First-principles data

- SrCrSn2F8 (Pmmm): r2SCAN+U nearest neighbours (Cr–F) 2.07 Å, nearest neighbours (Sn–F) 2.27 Å, nearest neighbours (Sr–F) 2.48 Å
- AgNaRb$_{2}$Br$_{4}$ (Imma): r2SCAN+rVV10 nearest neighbours (Ag–Br) 2.96 Å, nearest neighbours (Na–Br) 2.99 Å, nearest neighbours (Rb–Br) 3.32 Å
- Zn$_{4}$Ni$_{2}$Y$_{3}$ (C2/m): r²SCAN nearest neighbours (Ni–Zn) 2.45 Å, nearest neighbours (Y–Ni) 2.94 Å, nearest neighbours (Y–Zn) 2.94 Å
- CoPS (Pmn21): r²SCAN nearest neighbours (P–S) 2.18 Å, nearest neighbours (Co–P) 2.22 Å
- FeY$_{3}$C$_{3}$ (Cmcm): r²SCAN nearest neighbours (Fe–C) 1.82 Å, nearest neighbours (Y–C) 2.40 Å
- ZnTa (P4/mmm): r²SCAN nearest neighbours (Ta–Zn) 2.76 Å, nearest neighbours (Ta–Ta) 2.79 Å
- Al$_{4}$Ir$_{2}$Mn (R$\bar{3}$m): r²SCAN nearest neighbours (Ir–Al) 2.48 Å, nearest neighbours (Mn–Al) 2.67 Å
- Zn$_{4}$CoZr$_{5}$ (P4/mmm): r²SCAN nearest neighbours (Zr–Co) 2.81 Å, nearest neighbours (Zr–Zn) 2.87 Å
- Ra2NH (P-3m1): r2SCAN+rVV10 nearest neighbours (Ra–N) 2.81 Å, nearest neighbours (Ra–H) 3.02 Å
- Ga$_{8}$Cu$_{4}$La (I4/mmm): r²SCAN nearest neighbours (Cu–Ga) 2.58 Å, nearest neighbours (Ga–Ga) 2.67 Å, nearest neighbours (La–Ga) 3.09 Å
- RhCd$_{2}$KF$_{8}$ (P2/m): r²SCAN nearest neighbours (Rh–F) 1.98 Å, nearest neighbours (Cd–F) 2.20 Å, nearest neighbours (K–F) 2.46 Å
- TlIn2Br4 (C2/m): r2SCAN+rVV10 nearest neighbours (In–Br) 2.70 Å, nearest neighbours (Tl–Br) 3.05 Å
- Np$_{3}$Li$_{4}$S$_{8}$ (R$\bar{3}$m): r²SCAN nearest neighbours (Li–S) 2.38 Å, nearest neighbours (Li–Li) 2.62 Å, nearest neighbours (Np–S) 2.69 Å
- Zn$_{2}$Mg$_{4}$La (Cmmm): r²SCAN nearest neighbours (Zn–Zn) 2.43 Å, nearest neighbours (Mg–Zn) 2.74 Å, nearest neighbours (La–Zn) 3.40 Å
- TaZr$_{3}$Si$_{2}$ (Fmm2): r²SCAN nearest neighbours (Si–Si) 2.62 Å, nearest neighbours (Ta–Si) 2.74 Å, nearest neighbours (Zr–Si) 2.76 Å
- Rb3Sr2PaO6 (C2/m): r²SCAN nearest neighbours (Pa–O) 2.21 Å, nearest neighbours (Sr–O) 2.55 Å, nearest neighbours (Rb–O) 2.87 Å